Crystal	Space group	Case	Theory	Formation energy [eV]
LaNi₂Si	R3̄m, rhombohedral	neutral silicon vacancy, 32-atom simulation cell, with respect to the elemental phases	r2SCAN	3.64